Simulation summary

compound	symmetry	case	theory	remark	result
carborundum (SiC)	F-43m, no. 216	interstitial Na at the core of the pure-edge Lomer dislocation with Si core atoms, Burgers vector 1/2⟨110⟩, line along ⟨110⟩, glide plane (001), core structure: 5/7 ring, one defect per 12.3 Å of line	HSE06 on r2SCAN geometries	the same calculation in r2SCAN missed its lab check in Si; the crystal between the cell's cores is strongly sheared	binding energy to the dislocation (positive if they attract, charge +1) 4.98 eV
H₁₂Si₁₀₈ model of a-Si:H with 10% H	-	reaction Si-H + CH3OH → Si-OCH3 + H2 of one molecule with one Si-H bond, single 1.5 Å Si–H bond, a low-TS choice, attacked Si with r(Si–H) = 1.50 Å and r(Si–Si) = 2.35, 2.45, 2.49 Å, leaving H linked to 1 Si	r2SCAN on r2SCAN+rVV10 geometries	barely checked against measurements; a learned potential made the glass; other bonds change too; probably about 0.2 eV too low, to judge by coupled cluster on molecules	activation barrier (from the molecule's lowest state beside the bond) 1.69 eV
Ru(acac)* → Ru(CH₃C(O)CHC(CH₂)O)* + H* on Ru(10-11)	-	acac: acetylacetonate	rev-vdW-DF2	this method missed its lab check; close to its periodic image, so may depend on the cell's size	activation barrier from the adsorbed reactant 0.20 eV
interstitial H in amorphous In2O3 (in cells of 150 atoms)	-	-	HISS	a learned potential made the glass; leaves out levels buried in the valence band	standard deviation over sites of the filled Kohn-Sham level of H (charge -1) 0.21 eV
wurtzite AlN	P63mc	Zn on Al's site next to a vacancy of Al, charge -1, spin 3/2, about Cs symmetry	hybrid DFT (HSE06)	-	net spin on all the Al atoms 0.02 electrons; net spin on all the N atoms 2.97 electrons; net spin on all the Zn atoms 0.01 electrons
V_O–2F complex near the interface of a-SiO₂ on a-InGaZnO₄	-	0.3 Å into the a-SiO₂ from interface 1	hybrid DFT (HSE06)	one site in one model; involves a charge at which the stack's own anions bond to each other; this method missed its lab check	transition level above valence band of amorphous InGaZnO4 (+2/+1) 0.03 eV
bare NiSi(010), in the setting Pnma, whose b is the shortest axis	-	surface Si atom (bonded to 4 Ni and Si, and to Al of the adsorbate; 0.1 Å above the adsorbate-free surface's top heavy atom) beside intact adsorbed AlHMe2, coverage 0.89 per nm²	r2SCAN ΔSCF on r2SCAN+rVV10 geometries	its lab check passed, but had no case like this; the thin slab distorts; the surface is metastable, as it has a lower form; partly dissociated, with a bond stretched by over 18%; at best metastable, as a reacted form is lower	core-level Si 2p3/2 binding energy (from the Fermi level, calibrated to one measured line) 98.71 eV; core-level Si 2p3/2 binding-energy shift (relative to the substrate's own line) -0.85 eV; initial-state part of the Si 2p3/2 shift (relative to the substrate's own line) -0.74 eV; final-state (screening) part of the Si 2p3/2 shift (relative to the substrate's own line) -0.11 eV
the gas-phase protolysis RhH(PF3)4 + HCl → RhCl(PF3)4 + H2	-	-	r2SCAN-D4//ωB97X-D3(BJ)	the same calculation in ωB97M-V missed its lab check on transition metals' reaction enthalpies	reaction enthalpy at 298 K 4.1 kJ/mol
surface reaction RhCl(CO)₂* + Al* ⟶ Rh(CO)₂* + AlCl* on the Rh(111) slab	-	-	harmonic transition-state theory on RPBE//rev-vdW-DF2	a ligand is bound by another atom than usual; the saddle is only one stage's, and another may be higher; DFT didn't follow the whole path	log10 of the backward rate constant in s⁻¹ (300 °C, per site at unit coverages) 1.5
reaction Rh(CH2CHCH2)(CO)2* → Rh(CO)2* + CH2CHCH2* on Si-terminated MnP-type RhSi(011) (axes b < a < c) precovered with 20.2 Rh per nm²	-	supercell area of 1.58 nm²	harmonic transition-state theory on optB88-vdW//rev-vdW-DF2	the same calculation in rev-vdW-DF2 missed its lab check on clean surfaces' barriers; the surface itself rearranges; may be too fast, as any rise to the separated fragments isn't counted	log10 of the reaction probability per collision from the gas (300 °C) 0.0
one Cr adatom on a single-layer h-BN sheet	-	-	transition-state theory on HSE06//r2SCAN+rVV10	the same calculation in r2SCAN+rVV10 missed its lab check on barriers; the prefactor is assumed, and may be tenfold off; only a scale, as the barrier is under 3 kT	rate per path of hopping in the easiest direction (25 °C) 4.7e+12 s⁻¹; rate per path of hopping in the easiest direction (100 °C) 6.3e+12 s⁻¹; rate per path of hopping in the easiest direction (250 °C) 9.3e+12 s⁻¹; rate per path of hopping in the easiest direction (400 °C) 1.2e+13 s⁻¹
amorphous multicomponent oxide with In, Ga and Zn cations in a mole ratio of 1:4:1	-	O atom (bonded to 1 In, 2 Ga and 1 Zn; 3.71 Å from the defect) at an O vacancy (charge 0; the missing O was bonded to 2 Ga and 1 Zn; nearest metals Ga at 1.6 Å, Zn at 1.7 Å, Ga at 2.2 Å, Ga at 2.6 Å and In at 3.3 Å)	LAK on r2SCAN geometries	such values missed their lab check; a learned potential made the glass; the sign means little, as η is near 1	quadrupole coupling C_Q of ¹⁷O 1.66 MHz
adsorbed Bi cluster of size n = 5 on Ir(111)	-	lowest-energy 3D or upright configuration	r2SCAN+rVV10	-	shortest Bi-Bi distance within the cluster 3.17 Å; shortest distance to a surface Ir atom 2.68 Å; net Bader charge on the cluster 1.81 e; net Hirshfeld spin moment on the cluster 0.0 μB; adhesion energy against the free cluster frozen in this shape (positive if bound) 10.49 eV
zinc-blende gallium monoarsenide	-	Ru in an interstitial position, total magnetization (μB): 1 for q = +1, 2 for q = 0	DD-r2SCAN	the carrier changes its orbital on the way; such barriers missed their lab check, and real ones can be far lower	classical capture barrier from the configuration-coordinate curves (electron capture at charge +1) 0.94 eV; Marcus capture barrier (electron capture at charge +1) 0.67 eV; Marcus capture barrier (hole capture at charge 0) 0.17 eV
gaseous AgC10H17N2 in the saturated vapor over solid Ag4(C10H17N2)4 (C10H17N2 has SMILES CC1(C)CC2CC(C)(C)[N-]C2=N1)	-	molecular crystal, space group Fddd, 2 formula units per primitive cell, an ordered model of a disordered crystal	PBE0-D4//rev-vdW-DF2	the same calculation in rev-vdW-DF2 missed its lab check on differences between like compounds; melting and decomposition are ignored; this method overstates metal-organics' vapor pressures, on average over tenfold	mole fraction (at the temperature where the vapor pressure is 1 Torr) 1.5e-14
low-cristobalite SiO₂(101) with 4.9 single silanol groups per square nanometre	-	reaction O-H* + FeCp2 → O-Fe(C5H5)* + CpH (first ligand exchange), 1.63 nm² supercell	r2SCAN+rVV10	a structure isn't fully relaxed; its electronic state is in doubt	H-C distance at the transition state (a bond that the reaction forms) 1.42 Å; Fe-O distance at the transition state (a bond that the reaction forms) 1.96 Å; O-H distance at the transition state (a bond that the reaction breaks) 1.21 Å; Fe-C distance at the transition state (a bond that the reaction breaks, shortest of 5) 2.15 Å; Fe-C distance at the transition state (a bond that the reaction breaks, longest of 5) 3.31 Å; lower bound on the transition state's imaginary frequency 1054 cm-1